{"formula": "Cu4CdSn3Bi4", "sg": "No. 215", "xc": "MS-PBEl", "remark": "doubtful", "energy of mixing from CuSnBi and CuCdBi in the F-43m structure [meV/atom]": 9.389}